{"formula": "missing oxygen atom in amorphous In-Ga oxide with an In-to-Ga atomic ratio of 1:2", "case": "EF − E_CBM = 0, Δμ = 0 with respect to ½O2", "xc": "hybrid DFT (HSE06)", "remark": "a learned potential made the glass; not checked against measurements", "σ(E_f) at the most stable site across samples, q = +2 [eV]": 0.23, "σ(E_f) at the most stable site across samples, q = 0 [eV]": 0.17}
{"formula": "oxygen vacancy in amorphous indium–gallium–zinc oxide (In:Ga:Zn atomic ratio 2:1:1)", "case": "EF − E_CBM = 0, Δμ = 0 with respect to ½O2", "xc": "DD-PBE0", "remark": "a learned potential made the glass; not checked against measurements", "σ(E_f) at the most stable site across samples, q = +2 [eV]": 0.14, "σ(E_f) at the most stable site across samples, q = 0 [eV]": 0.26}
{"formula": "interstitial H in amorphous In-Ga-Zn oxide (In:Ga:Zn = 1:1:2)", "case": "Fermi level at the conduction band minimum, against ½H2", "xc": "HISS", "remark": "a learned potential made the glass; not checked against measurements", "σ(E_f) at the most stable site across samples, q = +1 [eV]": 0.12, "standard deviation σ over samples of the formation energy E_f(q = -1) at each sample's most stable site, with q = -1 limited to hydride geometries [eV]": 0.23}
{"formula": "interstitial hydrogen in amorphous indium gallium oxide (In:Ga = 1:1)", "case": "EF − E_CBM = 0, Δμ = 0 with respect to ½H2", "xc": "HSE06 (relaxed in HSE06)", "remark": "a learned potential made the glass; not checked against measurements", "σ(E_f) at the most stable site across samples, q = +1 [eV]": 0.11, "standard deviation σ over samples of the formation energy E_f(q = -1) at each sample's most stable site, with q = -1 limited to hydride geometries [eV]": 0.17}